First-principles data

Crystal & System & Theory & Remark & Result \\
\hline
amorphous In-Ga-O with In:Ga = 2:1 & O atom (bonded to 3 In; 3.11 Å from the defect) at an O vacancy holding one H (charge -1; as H on metal; the missing O was bonded to 1 In and 2 Ga; nearest metals In at 1.7 Å, Ga at 1.9 Å, Ga at 2.4 Å, In at 3.2 Å and Ga at 3.4 Å) & DFT (r2SCAN) & such values missed their lab check; a learned potential made the glass; it may ionize in a larger cell; metals trap two of the electrons, and in HSE06 such forms are almost never as stable as charge +1 & ¹⁷O quadrupole coupling C_Q (eQV_zz/h) 4.50 MHz; EFG asymmetry parameter η 0.10 \\
amorphous In-Ga oxide (In:Ga = 1:2) & O atom (bonded to 4 In; to 3 In without the defect; 3.57 Å from the defect) at interstitial H (charge -1; as a hydroxyl; nearest metals Ga at 2.3 Å, In at 2.5 Å, In at 2.5 Å, In at 2.8 Å and Ga at 3.1 Å) & DFT (r2SCAN) & such values missed their lab check; a learned potential made the glass; metals trap two of the electrons, and in HSE06 such forms are almost never as stable as charge +1; includes a lasting rearrangement of the glass & ¹⁷O quadrupole coupling C_Q (eQV_zz/h) 1.99 MHz; EFG asymmetry parameter η 0.68 \\
amorphous In-Ga-Zn oxide (In:Ga:Zn = 1:4:1) & O atom (bonded to 1 In, 2 Ga and 1 Zn at 1.86 to 2.31 Å), defect-free, quenched sample 4 & DFT (r2SCAN) & such values missed their lab check; a learned potential made the glass & ¹⁷O quadrupole coupling C_Q (eQV_zz/h) -3.45 MHz; EFG asymmetry parameter η 0.33 \\
a-In–Ga–Zn–O with cation ratio In:Ga:Zn = 2:1:1 & O atom (bonded to 3 In and 1 Zn; 3.07 Å from the defect) at an O vacancy holding two H (charge 0; as two H on metals; the missing O was bonded to 3 In; nearest metals In at 1.9 Å, In at 2.1 Å, In at 2.3 Å, In at 3.1 Å and Ga at 3.4 Å) & DFT (r2SCAN) & such values missed their lab check; a learned potential made the glass & ¹⁷O quadrupole coupling C_Q (eQV_zz/h) -1.69 MHz; EFG asymmetry parameter η 0.76 \\
amorphous Ga-Zn oxide (Ga:Zn = 5:1) & O atom (bonded to 2 Ga and 1 Zn at 1.83 to 1.92 Å), defect-free, quenched sample 7 & DFT (r2SCAN) & such values missed their lab check; a learned potential made the glass & ¹⁷O quadrupole coupling C_Q (eQV_zz/h) 6.65 MHz; EFG asymmetry parameter η 0.33 \\
amorphous Ga2O3 & O atom (bonded to 3 Ga; 3.00 Å from the defect) at an O vacancy (charge 0; the missing O was bonded to 3 Ga; nearest metals Ga at 1.6 Å, Ga at 1.7 Å, Ga at 1.8 Å, Ga at 3.2 Å and Ga at 3.4 Å) & HSE06 on r2SCAN geometries & such values missed their lab check; a learned potential made the glass & ¹⁷O quadrupole coupling C_Q (eQV_zz/h) 6.40 MHz \\
amorphous In-Zn-O with In:Zn = 1:5 & O atom (bonded to 4 Zn; 2.84 Å from the defect) at an O vacancy holding one H (charge -1; as H on metal; the missing O was bonded to 4 Zn; nearest metals Zn at 1.7 Å, Zn at 1.8 Å, Zn at 1.9 Å, Zn at 2.1 Å and Zn at 3.2 Å) & LAK on r2SCAN geometries & such values missed their lab check; a learned potential made the glass; it may ionize in a larger cell; metals trap two of the electrons, and in HSE06 such forms are almost never as stable as charge +1 & ¹⁷O quadrupole coupling C_Q (eQV_zz/h) -2.97 MHz \\
amorphous In-Zn-O with In:Zn = 1:1 & O atom (bonded to 3 In and 1 Zn; 2.94 Å from the defect) at an O vacancy (charge 0; the missing O was bonded to 2 In and 2 Zn; nearest metals In at 1.7 Å, In at 2.0 Å, Zn at 2.1 Å, Zn at 2.5 Å and In at 3.6 Å) & LAK on r2SCAN geometries & such values missed their lab check; a learned potential made the glass & ¹⁷O quadrupole coupling C_Q (eQV_zz/h) -2.41 MHz \\
a-In–Ga–Zn–O with cation ratio In:Ga:Zn = 2:3:1 & O atom (bonded to 2 Ga; 3.66 Å from the defect) at interstitial H (charge -1; as H on metal; nearest metals Zn at 1.6 Å, Ga at 1.7 Å, Ga at 3.2 Å, Ga at 3.5 Å and Zn at 3.6 Å) & LAK on r2SCAN geometries & such values missed their lab check; a learned potential made the glass; usually not the lowest form at this charge & ¹⁷O quadrupole coupling C_Q (eQV_zz/h) 4.61 MHz \\
amorphous Ga-Zn oxide (Ga:Zn = 1:2) & O atom (bonded to 1 Ga and 2 Zn; 2.83 Å from the defect) at interstitial H (charge +1; as a hydroxyl; nearest metals Ga at 2.4 Å, Zn at 2.4 Å, Zn at 2.5 Å, Zn at 2.9 Å and Zn at 3.0 Å) & HSE06 on r2SCAN geometries & such values missed their lab check; a learned potential made the glass; includes a lasting rearrangement of the glass & ¹⁷O quadrupole coupling C_Q (eQV_zz/h) 3.42 MHz \\
a-In–Ga–Zn–O with cation ratio In:Ga:Zn = 2:1:2 & O atom (bonded to 3 In at 2.10 to 2.15 Å), pristine structure from quench run 6 & HSE06 on r2SCAN geometries & such values missed their lab check; a learned potential made the glass & ¹⁷O quadrupole coupling C_Q (eQV_zz/h) 3.15 MHz \\
a-In–Ga–Zn–O with cation ratio In:Ga:Zn = 3:2:1 & O atom (bonded to 2 In and 1 Zn at 1.92 to 2.11 Å), pristine structure from quench run 3 & DFT (r2SCAN) & such values missed their lab check; a learned potential made the glass & ¹⁷O quadrupole coupling C_Q (eQV_zz/h) 3.63 MHz; EFG asymmetry parameter η 0.32 \\